Q: What does r²SCAN give for YMgAu$_{6}$ intermetallic (space group C2/m)?
A: The mean interband ε2 from 800 to 2500 nm is 45.

Task: estimate the r²SCAN result for La$_{3}$Pd$_{7}$Ge$_{2}$ (lanthanum palladium germanide) (space group I4/mmm).
Answer: mean interband ε2 from 800 to 2500 nm 22

Q: What does r²SCAN give for Ti$_{3}$VCo$_{2}$ intermetallic (space group P4/mmm)?
A: The mean interband ε2 from 800 to 2500 nm is 32.

Task: estimate the r²SCAN result for CaIr$_{2}$GeSi (space group I4mm).
Answer: mean interband ε2 from 800 to 2500 nm 16

Task: estimate the r²SCAN result for Ce2Ni2In (space group P4/mbm).
Answer: mean interband ε2 from 800 to 2500 nm 40

Task: estimate the r²SCAN+U result for Sr$_{2}$TiNbO$_{6}$ (strontium titanium niobium oxide) (space group P4/mmm).
Answer: mean interband ε2 from 800 to 2500 nm 0.18

Q: What does r²SCAN give for Au8GaSi2 (space group C2/m)?
A: The mean interband ε2 from 800 to 2500 nm is 70.

Task: estimate the r²SCAN result for La3NiGa10 (space group Pmmm).
Answer: mean interband ε2 from 800 to 2500 nm 33

Task: estimate the r²SCAN result for Y2RhPtSi4 (space group Amm2).
Answer: mean interband ε2 from 800 to 2500 nm 27

Q: What does r²SCAN give for V$_{4}$W$_{5}$ intermetallic (space group C2/m)?
A: The mean interband ε2 from 800 to 2500 nm is 42.

Task: estimate the r²SCAN result for Hf$_{2}$PdCu$_{3}$Al$_{2}$ intermetallic (space group P3m1).
Answer: mean interband ε2 from 800 to 2500 nm 29

Q: What does r²SCAN give for V2FeRu (space group P4/mmm)?
A: The mean interband ε2 from 800 to 2500 nm is 50.